Calculated properties

Formula; Symmetry; Functional; Remark; Top optical phonon [cm⁻¹]
BaSrNiWO6; F-43m; r2SCAN+U; without LO-TO splitting; 842